Simulation summary

[r2SCAN] Y₃ScRh₈ [R3m, No. 160], neutral rhodium monovacancy, 9b position, fractional coordinates (0.17, 0.83, 0.4), rhodium-rich conditions: E_f = 2.35 eV
[r2SCAN] Y₂WO₆ [P2/c, No. 13], neutral oxygen monovacancy, 4g (0.35, 0.02, 0.07), oxygen-rich growth: E_f = 5.59 eV
[r2SCAN] La₂OSeF₂ [R3̄m, No. 166], neutral lanthanum monovacancy, 6c site (0, 0, 0.13), under La-rich conditions: E_f = 11.52 eV
[r²SCAN+rVV10] NaSmTe₂ [R3̄m, No. 166], neutral tellurium monovacancy, tellurium-rich environment: E_f = 4.12 eV
[r2SCAN] BaAgF₆ [P1̄, No. 2], neutral barium monovacancy, barium-rich environment: E_f = 13.39 eV
[r²SCAN+U] MnBO3 [C2/c], neutral O vacancy, site 8f at 0.15 0.09 0.27, O-rich: E_f = 3.23 eV
[r2SCAN] LaRuSi [P4/nmm, No. 129], neutral ruthenium monovacancy, ruthenium-rich environment: E_f = 2.34 eV
[r2SCAN] CaGe₄O₉ [C2, No. 5], neutral calcium monovacancy, calcium-rich environment: E_f = 11.58 eV
[r²SCAN+rVV10] Ag₂CdSnSe₂S₂ [Fmm2, No. 42], neutral cadmium monovacancy, cadmium-rich environment: E_f = 2.49 eV
[r2SCAN] Ba3Nb16O23 [Cmmm], neutral O vacancy, site 4j at 0 0.1 0.5, O-rich: E_f = 5.51 eV
[r2SCAN] YCu₂ [Imma, No. 74], neutral copper monovacancy, copper-rich environment: E_f = 1.01 eV
[r2SCAN] L12 MnPt₃, neutral platinum monovacancy, platinum-rich environment: E_f = 1.83 eV
[r2SCAN] YCu4In [F-43m], neutral Cu vacancy, Cu-rich: E_f = 1.23 eV
[r2SCAN] rock-salt TiC [Fm-3m], neutral Ti vacancy, Ti-rich: E_f = 6.82 eV
[r2SCAN] Ag₂CdSiSeS₃ [Cm, No. 8], neutral sulfur monovacancy, 2a site (0.87, 0, 0.7), S-rich conditions: E_f = 2.34 eV
[r2SCAN] V₅Si₃ [P6₃/mcm, No. 193], neutral vanadium monovacancy, Wyckoff position 4d (1/3, 2/3, 0), V-rich conditions: E_f = 2.31 eV